Computed values

Formula  Symmetry  System  Theory  Remark  Result
cubic HfRuCoSi  F-43m, No. 216  -  GGA-PBEsol  -  lowest optical-branch frequency at the BZ center (negative for an imaginary mode) 197.8 cm^-1
trigonal NaAlTe2  P-3m1, No. 164  -  GGA-PBEsol  -  Debye temperature from elastic wave velocities 234.2 K
tetragonal Cu2ZnBr4  P-42m, No. 111  -  PET-OMAD-S (machine-learned potential)  -  Hill shear modulus 11.78 GPa; Young's modulus (Voigt–Reuss–Hill average) 30.95 GPa; elastic stiffness constant C11 36.71 GPa; elastic stiffness constant C12 21.39 GPa; elastic stiffness constant C13 24.05 GPa; elastic stiffness constant C33 36.77 GPa
triclinic As2OSeS  P1, No. 1  -2.4% (010) biaxial strain, out-of-plane dimension fixed  TASK  -  theoretical bandgap energy 1.24 eV
tetragonal Ti5Ir  P4/mmm, No. 123  -  PET-OMat-S (machine-learned potential)  -  lowest optical-branch frequency at the BZ center (negative for an imaginary mode) 98.46 cm^-1
hexagonal Ca3NSb  P63/mmc, No. 194  -  GGA-PBEsol  -  conduction-band effective mass 0.43 mₑ
monoclinic SnPbGe3Si3  Pm, No. 6  +2% (001) biaxial strain  PET-OMAD-S (machine-learned potential)  without LO-TO splitting  top zone-centre optical mode 366 cm^-1
tetragonal Na2CdSbH  P4/mmm, No. 123  -  SCAN  -  theoretical bandgap energy 0.00 eV
rhombohedral ScV3O6  R3, No. 146  -  SOGGA  -  mean density of states in a window of roughly ±0.2 eV centred on EF 0.650 states/eV per atom; spin polarization P close to the Fermi level 94.77 %; max. atomic spin moment ms 1.862 μ_B
tetragonal Be4CdTe5  I-4m2, No. 119  -1.6% uniaxial deformation along [001]  PET-OMat-S (machine-learned potential)  without LO-TO splitting  top zone-centre optical mode 506 cm^-1
BeO  P42/mnm  -1.2% biaxial strain in the (001) plane  PBEsol on HSE06 bands + spin-orbit coupling  -  mean mobility of electrons over crystal directions at room temperature 439.3 cm²/Vs; average electron mobility in the strained plane at room temperature 407.2 cm²/Vs; μe at room temperature (⊥ strained plane) 503.6 cm²/Vs
TaSi  Pnma  -0.5% uniaxial strain along [001]  r²SCAN  without LO-TO splitting  top zone-centre optical mode 449 cm^-1
rhombohedral Ba2Ag  R-3m, No. 166  -  PET-OMAD-S (machine-learned potential)  -  formation energy from the elements -0.05 eV/atom
hexagonal Y2CN2O2  P63/mmc, No. 194  +0.75% uniaxial deformation along [0001]  r²SCAN  -  static dielectric constant 11.1
orthorhombic Ca2RuIrGaSi  Pmm2, No. 25  -  r²SCAN  without LO-TO splitting  top zone-centre optical mode 358 cm^-1
rhombohedral strontium hafnate  R-3c, No. 167  -  r²SCAN  -  V/N 13.6 A^3/atom